Simulation summary

Ge<sub>6</sub>Se<sub>5</sub>S in Imm2, orthorhombic by OFR2 (remark: doubtful: it includes the strain energy of another functional's geometry) -> formation energy referenced to the Amm2 phases of GeS and GeSe 3.328 meV/atom